Pb$_5$Si$_3$ [No. 215]; hybrid DFT (HSE06); theoretical E$_g$ 0.00 eV
W5Mo3 [P4/mmm]; r2SCAN+SOC; theoretical E$_g$ 0.00 eV
NaS [Immm]; hybrid DFT (HSE06); theoretical E$_g$ 2.18 eV
PSbSiZn [No. 9]; DD-r2SCANH; theoretical E$_g$ 1.46 eV
RaSe$_2$ [No. 15], lattice fixed to that of RaS$_2$; hybrid DFT (HSE06); theoretical E$_g$ 1.65 eV
W2Ti [Cmmm]; DFT (LDA); theoretical E$_g$ 0.00 eV
P2Se [P21/m], +1.5% biaxial strain in the (001) plane, other dimensions held; revM11; theoretical E$_g$ 4.29 eV
GeRu$_3$SiZn [No. 139]; r2SCAN+SOC; theoretical E$_g$ 0.00 eV
I$_3$PbRb [No. 140], lattice fixed to that of CsPbI$_3$; TASK; theoretical E$_g$ 2.68 eV
Cd$_2$RhZn$_3$ [No. 123]; vdW-DF-C09; theoretical E$_g$ 0.00 eV
ordered Mg$_{0.5}$Zn$_{0.5}$S$_{0.5}$Se$_{0.5}$ [No. 25], biaxially strained by -1% in the (001) plane; MS0; theoretical E$_g$ 2.79 eV
CaCu [No. 221]; HSE12s; theoretical E$_g$ 0.00 eV
Fe$_2$Mg$_2$Y [No. 139]; MS0; theoretical E$_g$ 0.00 eV
AsBaBeH [No. 156]; HISS+SOC; theoretical E$_g$ 2.27 eV
NbSi$_4$Ti$_2$W [No. 25]; r2SCAN+D3(BJ)+SOC; theoretical E$_g$ 0.00 eV
IrMnO$_3$ [No. 148]; hybrid DFT (HSE06) (remark: not the ground state); theoretical E$_g$ 0.00 eV